Computed values

Within vdW-DF, the (101̄0) face of layered LiMoO₂ (R3̄m, #166) (film thickness 6.4 Å) (remark: doubtful: it includes the strain energy of another functional's geometry) is found to have a surface formation energy of 1.87 J m-2.